a film of cubic GaP(100) on cubic AlP(100), lattice match 2 was studied in r2SCAN+rVV10 (remark: this method missed its lab check), where its conduction offset (film less substrate) equals 0.50 eV.

Within r2SCAN+rVV10, a tetragonal MnO2(101)/hexagonal BN(0001) stack is found to have a work of separation of 0.38 J/m², a shortest distance across of 2.88 Å and an interface dipole of 0.44 eV.

Within DFT (r2SCAN), a film of Y5Sn3 on GaP(100) is found to have an interface energy of -0.46 J/m².

Within r2SCAN+rVV10, P4/nmm LaOF(001) on Fm-3m NbN(100) (remark: an idealized interface; this method failed its lab check) is found to have an inverse interface capacitance with frozen ions of -1.3 m²/F and an added equivalent oxide thickness with frozen ions of -0.4 Å.

Within r2SCAN with hybrid band edges, a-Ti0.6Zr0.4O2 in contact with GaN (remark: a learned potential made the glass) is found to have a hole barrier of 1.054 eV.

a film of monoclinic NiPS3(001) on cubic ZnFe2O4(111) was studied in r2SCAN+rVV10 with HSE06 band edges, where its valence offset (film less substrate) equals 0.18 eV and its conduction offset (film less substrate) equals 0.29 eV.

Within r2SCAN+rVV10 with HSE06 band edges, a film of tetragonal Ca2ZnN2(001) on cubic YN(100) is found to have a valence offset (film less substrate) of -0.03 eV and a conduction offset (film less substrate) of 0.50 eV.

a cubic FeRh(100)/tetragonal CaO2(001) stack was studied in r2SCAN+rVV10 (remark: this method failed a lab check: work of separation), where its work of separation equals 5.55 J/m².

a tetragonal HfO2(001)/rhombohedral InF3(10-14) stack was studied in r2SCAN+rVV10, where its work of separation equals 2.10 J/m², its shortest distance across equals 2.08 Å and its interface dipole equals -1.39 eV.

Within r2SCAN+rVV10 with HSE06 band edges, Pm-3n Mo3Ga(100) on P4/nmm BaHCl(001) (remark: this method failed a lab check: a barrier's change between two metals on one substrate) is found to have an electron barrier of 1.58 eV and a hole barrier of 2.86 eV.

Within r2SCAN+rVV10, a trigonal TiTe2(0001)/rhombohedral CaCO3(0001) stack is found to have a shortest distance across of 2.98 Å and an interface dipole of 0.14 eV.

ML MoSe2 supported on Zr(0001) was studied in r2SCAN+rVV10, where its unrelaxed work of separation equals 2.430 J/m², its spacing equals 1.973 Å, its work function of the contact equals 4.326 eV and its change of vacuum level on adding the sheet equals 0.092 eV.

Within r2SCAN+rVV10, a film of Cr(110) on rock salt-structured VN(001) is found to have a work of separation of 2.65 J/m², a work of adhesion (at most twice the metal's surface energy) of 2.65 J/m², a contact angle of 99 degrees and a spacing of 1.67 Å.

Within DFT (r2SCAN), the interface between crystalline Zr and a-Al2O3, with 2 interfacial O atoms per nm² (remark: a learned potential made the glass) is found to have a work function of the parted electrode of 3.736 eV and a unrelaxed work of separation of 3.324 J/m².

Within r2SCAN+rVV10 with HSE06 band edges, Pm-3m ThTe(110) on Fd-3m C(111) (remark: this method failed a lab check: a barrier's change between two metals on one substrate) is found to have an electron barrier of 3.79 eV and a hole barrier of 1.52 eV.

Within DFT (r2SCAN), In3Cd on amorphous SiO2 (remark: a learned potential made the glass) is found to have an effective work function of 3.971 eV, a work function of the parted electrode of 4.014 eV and a unrelaxed work of separation of 0.101 J/m².